Simulation summary

With PBEsol, we obtain for In2 La1 N3 (#164) (ordered P-3m1 structure with 17% unlike-atom pairs) a total energy with respect to the P-3m1 configuration with 33% unlike-atom pairs of 36.05 meV/atom.
With TPSS, we obtain for C3 Nb1 Ta1 Ti1 (#156) (remark: doubtful: it includes the strain energy of another functional's geometry) a total energy with respect to the P-3m1 configuration with 33% unlike-atom pairs of -0.571 meV/atom.
Calculations on Ge1 Pb2 Se3 (#156) (ordered P3m1 structure with 17% unlike-atom pairs) with HSEsol (remark: doubtful: it includes the strain energy of another functional's geometry) yield a total energy with respect to the P-3m1 configuration with 33% unlike-atom pairs of 2.645 meV/atom.
Calculations on Al1 In2 P3 (#164) (ordered P3m1 structure with 33% unlike-atom pairs) with LAK (remark: doubtful: it includes the strain energy of another functional's geometry) yield a total energy with respect to the P-3m1 configuration with 33% unlike-atom pairs of -1.713 meV/atom.
With SevenNet-l3i5 (machine-learned potential), we obtain for Cl3 K2 Na1 (#164) (ordered P-3m1 structure with 17% unlike-atom pairs) a total energy with respect to the P-3m1 configuration with 33% unlike-atom pairs of 0.986 meV/atom.